Calculated properties

Within PBEsol ΔSCF on HSE06 geometries, an O atom (bonded to 2 Si at 1.59 to 1.70 Å with an angle of 163°; 2.4 Å from the defect's centre; 0.4 Å into the Si0.75Ge0.25 from the interface) at a Ge vacancy (charge -1; spin moment 1 μB; 2.1 Å into the Si0.75Ge0.25 from the interface) in a stack of SiO2/strained-Si0.75Ge0.25(001) (in-plane lattice constant of Si) (remark: atoms' shifts narrowly missed their lab check; one small model of the interface; the alloy is an ordered stand-in; the mean of any spin-split line; includes this model's interface dipole) is found to have a core-level O 1s binding-energy shift (relative to the mean line inside the amorphous SiO2 without the defect) of -2.03 eV.
An O atom (bonded to 2 Si at 1.61 to 1.64 Å with an angle of 128°; 3.8 Å from the defect's centre; 0.9 Å into the amorphous SiO2 from the Si0.75Ge0.25/SiO2 interface at the channel's upper face) at P on Si's site with added H (charge 0; 1.9 Å into the Si0.75Ge0.25 from the Si0.75Ge0.25/SiO2 interface at the channel's upper face) in a stack of HfO2/SiO2/Si0.75Ge0.25(001) (channel strained to Si) was studied in r²SCAN ΔSCF on HSE06 geometries (remark: atoms' shifts narrowly missed their lab check; one small model of the interface; the alloy is an ordered stand-in), where its core-level O 1s binding-energy shift (relative to the same atom without the defect) equals -0.17 eV.